r2SCAN gives the Al-Ti pair (Al on Cu's site and Ti on Cu's site) in Cu [Fm-3m] (108-site supercell, 3.55 Å apart, on lattice sites 3.57 Å apart, sharing 4 host neighbours) (remark: this method missed its lab check on indium's pairs in Cu and Ag) a binding energy (positive if they attract) of 0.046 eV.

rev-vdW-DF2 on r2SCAN+rVV10 geometries predicts that one Ag atom on free-standing graphene with a 555-777 divacancy (remark: the same calculation in r2SCAN+rVV10 missed its lab check) has a binding energy (at its deepest site, against the free atom, positive if bound) of 0.82 eV, an energy relative to the free atom (at the transition state for passing through) of 5.10 eV, an energy relative to an adatom on the pristine sheet (at its deepest site) of -0.66 eV and an energy relative to an adatom on the pristine sheet (at the transition state for passing through) of 5.27 eV.

HSE06+rVV10 on r2SCAN+rVV10 geometries predicts that a single Ti adatom on suspended graphene containing a divacancy with its 4 edge atoms alternately replaced by N and O (remark: the same calculation in r2SCAN+rVV10 missed its lab check) has a binding energy (at its deepest site, against the free atom, positive if bound) of 5.11 eV, an energy relative to the free atom (at the transition state for passing through) of -4.70 eV, an energy relative to an adatom on the pristine sheet (at its deepest site) of -3.77 eV and an energy relative to an adatom on the pristine sheet (at the transition state for passing through) of -3.36 eV.

r2SCAN+rVV10 predicts that Zn single atom on free-standing 1H-phase MoS₂ monolayer with one Re dopant occupying one Mo site (remark: this method missed its lab check) has a binding energy (at its deepest site, against the free atom, positive if bound) of 0.18 eV, an energy relative to the free atom (at the transition state for passing through) of 3.88 eV, an energy relative to bulk Zn (at its deepest site) of 1.51 eV, an energy relative to bulk Zn (at the transition state for passing through) of 5.56 eV, an energy relative to an adatom on the pristine sheet (at its deepest site) of 0.01 eV and an energy relative to an adatom on the pristine sheet (at the transition state for passing through) of 4.07 eV.

RPBE on rescaled r2SCAN geometries predicts that the Si-N pair (Si on Al's site and interstitial N) in cubic Al (aluminium) [Fm3̄m, #225] (108-site supercell, 4.37 Å apart, sharing 1 host neighbour, N beside 4 Al) (remark: not checked against measurements; takes r2SCAN's k-mesh correction, which is too large for this functional) has a binding energy (positive if they attract) of -0.018 eV.

rev-vdW-DF2 on r2SCAN+rVV10 geometries gives one Sn atom on free-standing monolayer 1H-WS2 with one W vacancy (remark: the same calculation in r2SCAN+rVV10 missed its lab check) a binding energy (at its deepest site, against the free atom, positive if bound) of 4.43 eV, an energy relative to the free atom (at the transition state for passing through) of -2.71 eV, an energy relative to an adatom on the pristine sheet (at its deepest site) of -3.40 eV and an energy relative to an adatom on the pristine sheet (at the transition state for passing through) of -1.68 eV.

HSE06+rVV10 on r2SCAN+rVV10 geometries predicts that single Ru atom on freestanding 1T-PtSe₂ monolayer with one Se vacancy in the top Se layer (remark: the same calculation in r2SCAN+rVV10 missed its lab check) has a binding energy (at its deepest site, against the free atom, positive if bound) of 4.91 eV and an energy relative to an adatom on the pristine sheet (at its deepest site) of -2.37 eV.

rev-vdW-DF2 on r2SCAN+rVV10 geometries predicts that single Rh atom on freestanding 1T-HfS₂ monolayer with one S vacancy in the top S layer (remark: the same calculation in r2SCAN+rVV10 missed its lab check; may not be converged) has a binding energy (at its deepest site, against the free atom, positive if bound) of 5.63 eV, an energy relative to the free atom (at the transition state for passing through) of -4.27 eV, an energy relative to an adatom on the pristine sheet (at its deepest site) of -0.99 eV and an energy relative to an adatom on the pristine sheet (at the transition state for passing through) of 0.37 eV.

RPBE on r2SCAN+rVV10 geometries gives individual Bi atom on a free-standing 1H-MoS₂ membrane with a single-atom Mo vacancy (remark: the same calculation in r2SCAN+rVV10 missed its lab check) a binding energy (at its deepest site, against the free atom, positive if bound) of 2.55 eV, an energy relative to the free atom (at the transition state for passing through) of -0.91 eV, an energy relative to an adatom on the pristine sheet (at its deepest site) of -2.60 eV and an energy relative to an adatom on the pristine sheet (at the transition state for passing through) of -0.97 eV.

HSE06+rVV10 on r2SCAN+rVV10 geometries predicts that an isolated Sr atom on suspended single-layer h-BN with a V_B defect whose 3 nearest-neighbour atoms are replaced by O (remark: the same calculation in r2SCAN+rVV10 missed its lab check) has a binding energy (at its deepest site, against the free atom, positive if bound) of 0.60 eV, an energy relative to the free atom (at the transition state for passing through) of 3.54 eV, an energy relative to an adatom on the pristine sheet (at its deepest site) of -0.37 eV and an energy relative to an adatom on the pristine sheet (at the transition state for passing through) of 3.78 eV.

RPBE on r2SCAN+rVV10 geometries predicts that one Sn atom on free-standing monolayer 1H-WSe2 with one Se vacancy in the upper face (remark: the same calculation in r2SCAN+rVV10 missed its lab check) has a binding energy (at its deepest site, against the free atom, positive if bound) of 2.24 eV, an energy relative to the free atom (at the transition state for passing through) of 4.05 eV, an energy relative to an adatom on the pristine sheet (at its deepest site) of -1.78 eV and an energy relative to an adatom on the pristine sheet (at the transition state for passing through) of 4.51 eV.

RPBE on rev-vdW-DF2 geometries gives single Ta adatom on a free-standing pristine 1H-TaS₂ monolayer (remark: the same calculation in r2SCAN+rVV10 missed its lab check) a binding energy (at its deepest site, against the free atom, positive if bound) of 6.38 eV and an energy relative to the free atom (at the transition state for passing through) of -3.68 eV.

r2SCAN+rVV10 predicts that one Bi atom on substrate-free graphene with a complex of one C vacancy and 3 N substitutionals on its rim sites (remark: this method missed its lab check) has a binding energy (at its deepest site, against the free atom, positive if bound) of 1.98 eV, an energy relative to the free atom (at the transition state for passing through) of 3.65 eV, an energy relative to bulk Bi (at its deepest site) of 0.56 eV, an energy relative to bulk Bi (at the transition state for passing through) of 6.20 eV, an energy relative to an adatom on the pristine sheet (at its deepest site) of -1.80 eV and an energy relative to an adatom on the pristine sheet (at the transition state for passing through) of 3.83 eV.

rev-vdW-DF2 on r2SCAN+rVV10 geometries predicts that single Bi adatom on a free-standing pristine 1T-PtSe₂ monolayer (remark: the same calculation in r2SCAN+rVV10 missed its lab check; may not be converged) has a binding energy (at its deepest site, against the free atom, positive if bound) of 1.09 eV and an energy relative to the free atom (at the transition state for passing through) of 1.34 eV.

r2SCAN gives the Al-C pair (Al on Ir's site and interstitial C) in Ir [Fm-3m] (108-site supercell, 4.33 Å apart, sharing 1 host neighbour, C beside 6 Ir) (remark: not checked against measurements; the interaction reaches far, so further shells and periodic images may matter) a binding energy (positive if they attract) of 0.084 eV.

HSE06+rVV10 on r2SCAN+rVV10 geometries predicts that Li/1H-MoSe₂ monolayer with one upper-face Se monovacancy (one Li atom, no substrate) (remark: the same calculation in r2SCAN+rVV10 missed its lab check) has a binding energy (at its deepest site, against the free atom, positive if bound) of 2.79 eV and an energy relative to an adatom on the pristine sheet (at its deepest site) of -1.16 eV.

rev-vdW-DF2 on r2SCAN+rVV10 geometries predicts that single Li adatom on a free-standing pristine 1T-ZrS₂ monolayer (remark: the same calculation in r2SCAN+rVV10 missed its lab check) has a binding energy (at its deepest site, against the free atom, positive if bound) of 3.03 eV.

rev-vdW-DF2 on r2SCAN+rVV10 geometries predicts that one Li atom on free-standing monolayer 1T-HfS2 with two S vacancies, one in each face and as close as they can be (remark: the same calculation in r2SCAN+rVV10 missed its lab check; a site away from the opening is lower) has a binding energy (at its deepest site, against the free atom, positive if bound) of 2.67 eV and an energy relative to an adatom on the pristine sheet (at its deepest site) of 0.15 eV.

RPBE on rescaled r2SCAN geometries gives the Al-O pair (Al on Mo's site and interstitial O) in cubic Mo (molybdenum) [Im3̄m, #229] (108-site supercell) (remark: not checked against measurements; the interaction reaches far, so further shells and periodic images may matter) a binding energy (of the most stable configuration found, positive if they attract) of 0.963 eV.

HSE06+rVV10 on r2SCAN+rVV10 geometries gives one Li atom on free-standing pristine graphene, at 4% biaxial tension (remark: the same calculation in r2SCAN+rVV10 missed its lab check) a binding energy (at its deepest site, against the free atom, positive if bound) of 1.69 eV and an energy relative to the free atom (at the transition state for passing through) of 4.13 eV.

r2SCAN+rVV10 gives one Pd atom on free-standing graphene with a four-atom hole (one C and its three neighbours) (remark: this method missed its lab check) a binding energy (at its deepest site, against the free atom, positive if bound) of 4.03 eV, an energy relative to bulk Pd (at its deepest site) of 0.41 eV and an energy relative to an adatom on the pristine sheet (at its deepest site) of -2.51 eV.

r2SCAN+rVV10 gives Na adatom on free-standing 1H-MoSe₂ monolayer with a MoSe_3 vacancy cut from the upper face, one Mo removed with three of its Se neighbours (remark: this method missed its lab check) a binding energy (at its deepest site, against the free atom, positive if bound) of 2.41 eV, an energy relative to the free atom (at the transition state for passing through) of -1.19 eV, an energy relative to bulk Na (at its deepest site) of -1.27 eV, an energy relative to bulk Na (at the transition state for passing through) of -0.06 eV, an energy relative to an adatom on the pristine sheet (at its deepest site) of -1.22 eV and an energy relative to an adatom on the pristine sheet (at the transition state for passing through) of -0.01 eV.

RPBE on rev-vdW-DF2 geometries predicts that one Mg atom on free-standing monolayer 1H-TaS2 with one Ta vacancy (remark: the same calculation in r2SCAN+rVV10 missed its lab check) has a binding energy (at its deepest site, against the free atom, positive if bound) of 4.62 eV and an energy relative to an adatom on the pristine sheet (at its deepest site) of -2.57 eV.

rev-vdW-DF2 on r2SCAN+rVV10 geometries gives one V atom on a free-standing trigonal-prismatic (1H) WSe₂ monolayer lacking one Se atom in the upper face and the Se atom directly beneath it (remark: the same calculation in r2SCAN+rVV10 missed its lab check) a binding energy (at its deepest site, against the free atom, positive if bound) of 3.81 eV, an energy relative to the free atom (at the transition state for passing through) of -2.09 eV, an energy relative to an adatom on the pristine sheet (at its deepest site) of -2.05 eV and an energy relative to an adatom on the pristine sheet (at the transition state for passing through) of -0.32 eV.

r2SCAN+rVV10 gives one Rh atom on suspended graphene with a hexa-vacancy comprising one hexagonal ring (remark: this method missed its lab check) a binding energy (at its deepest site, against the free atom, positive if bound) of 7.12 eV, an energy relative to bulk Rh (at its deepest site) of -1.33 eV and an energy relative to an adatom on the pristine sheet (at its deepest site) of -5.73 eV.

rev-vdW-DF2 on r2SCAN+rVV10 geometries gives one Mo atom on free-standing pristine monolayer 1T-HfS2 (remark: the same calculation in r2SCAN+rVV10 missed its lab check; may not be converged) a binding energy (at its deepest site, against the free atom, positive if bound) of 4.15 eV and an energy relative to the free atom (at the transition state for passing through) of -1.62 eV.

HSE06+rVV10 on r2SCAN+rVV10 geometries gives one potassium atom on an unsupported GaSe monolayer with one selenium vacancy on the upper side (remark: the same calculation in r2SCAN+rVV10 missed its lab check) a binding energy (at its deepest site, against the free atom, positive if bound) of 2.18 eV and an energy relative to an adatom on the pristine sheet (at its deepest site) of -1.15 eV.

r2SCAN+rVV10 predicts that one Na atom on free-standing monolayer h-BN with a single B vacancy, at 4% biaxial tension (remark: this method missed its lab check) has a binding energy (at its deepest site, against the free atom, positive if bound) of 4.01 eV, an energy relative to the free atom (at the transition state for passing through) of -1.74 eV, an energy relative to bulk Na (at its deepest site) of -2.88 eV, an energy relative to bulk Na (at the transition state for passing through) of -0.60 eV, an energy relative to an adatom on the pristine sheet (at its deepest site) of -3.87 eV and an energy relative to an adatom on the pristine sheet (at the transition state for passing through) of -1.59 eV.

rev-vdW-DF2 on r2SCAN+rVV10 geometries gives unsupported defect-free monolayer hexagonal BN carrying a single fluorine atom (remark: barely checked against measurements) a binding energy (at its deepest site, against the free atom, positive if bound) of 2.08 eV and an energy relative to ½ F2 (at its deepest site) of -0.91 eV.

RPBE on r2SCAN+rVV10 geometries gives Fe single atom on pristine GaS monolayer, free-standing (remark: the same calculation in r2SCAN+rVV10 missed its lab check) a binding energy (at its deepest site, against the free atom, positive if bound) of 2.29 eV and an energy relative to the free atom (at the transition state for passing through) of -0.28 eV.

rev-vdW-DF2 on r2SCAN+rVV10 geometries gives Zn single atom on pristine GaS monolayer, free-standing (remark: the same calculation in r2SCAN+rVV10 missed its lab check) a binding energy (at its deepest site, against the free atom, positive if bound) of 0.11 eV and an energy relative to the free atom (at the transition state for passing through) of 2.16 eV.

r2SCAN+rVV10 gives Zn adatom on freestanding N-doped divacancy graphene with 4 N atoms substituted at the vacancy edge (remark: this method missed its lab check) a binding energy (at its deepest site, against the free atom, positive if bound) of 4.18 eV, an energy relative to bulk Zn (at its deepest site) of -2.50 eV and an energy relative to an adatom on the pristine sheet (at its deepest site) of -4.04 eV.